DFT results

derived from AMSET without the carriers' screening of phonons (r²SCAN's bands fitted to HSE06's, with spin-orbit coupling), and from the phonons' Boltzmann equation (r²SCAN+rVV10) gives AlCa3Sb3 in Pnma, No. 62 a peak figure of merit with holes at 900 K for the lattice scaled from 300 K of 0.55.

HSE06 hybrid DFT predicts that Mg3Cd5Sb8 in P1 has a calculated least direct gap of 1.03 eV.

TASK predicts that RbKPdP2 in Cmcm has a calculated excess of the least direct gap over the band gap in TASK of 0.07 eV.

DFT (PBEsol) predicts that Os2IrO6 in P4_2/mnm, No. 136 has a net moment of 0.00 μB per atom.

r2SCAN meta-GGA gives Ta2MgN3 in P6_3/mcm, No. 193 a density of 11.60 g/cm³, an energy above competing phases of -64 meV/atom, a cohesive energy of 6.74 eV/atom and a states at Fermi level of 0.00 per eV per atom.

r2SCAN meta-GGA predicts that Ti2Ba3O7 in Fmm2, No. 42 has an electronic permittivity of 4.88, a lowest optical vibration at Γ of 79 cm⁻¹, a highest vibration at Γ, with the longitudinal shift of 657 cm⁻¹ and a mean frequency of the polar vibrations of 198 cm⁻¹.

r²SCAN, of the electrons alone, at long wavelengths gives HfGaBeN3 in Cc, No. 9 a birefringence of 0.056 and a refractive index of 2.424.

r2SCAN meta-GGA predicts that ScCo in Pm-3m has a largest atomic moment of 1.19 μB, a magnetisation of 0.00 T and a size of the spin polarisation at Fermi level of 0.00 %.

r2SCAN meta-GGA gives Li2ThWN4 in Pc an electronic permittivity of 5.80, a lowest optical vibration at Γ of 53 cm⁻¹, a highest vibration at Γ, with the longitudinal shift of 893 cm⁻¹ and a mean frequency of the polar vibrations of 196 cm⁻¹.

r²SCAN+U predicts that CuTlO in P4/nmm, No. 129 has a calculated band gap of 0.55 eV.

r2SCAN meta-GGA predicts that Ir2CdSe4 in C2/m, No. 12 has a volume of 21.8 Å³ per atom.

HSE06 hybrid DFT predicts that K4Hf2O2F10 in Pnnm, No. 58 has a calculated least direct gap of 6.23 eV.

r²SCAN, averaged at 300 K, over all directions predicts that Na4PoO5 in P-1, No. 2 has a mean hole mass of 18.14 mₑ.

r2SCAN meta-GGA predicts that CoPN2 in Fdd2 has a largest atomic moment of 1.82 μB, a magnetisation of 0.62 T and a lead of parallel spins over the best other order of 55 meV per magnetic atom.

a photodiode's simulation (drift-diffusion, with HSE06's gap and carriers and r²SCAN's spectrum) gives Ga2ZnSiAs4 in I-42m, No. 121 (remark: for evenly absorbed light, since the calculation absorbs none) a photodiode bandwidth of 67.81 GHz and a saturation current density of 28065.9 A/cm².

r²SCAN+U predicts that NiSiO3 in R-3 (temperature: 300, grain: 20) has a share of the heat-carrying phonons' scattering that is by four-phonon collisions at 300 K by the Boltzmann equation in r2SCAN+U of 2.7 % and a free path beyond which half of the heat is carried at 300 K by the Boltzmann equation in r2SCAN+U of 72.1 nm.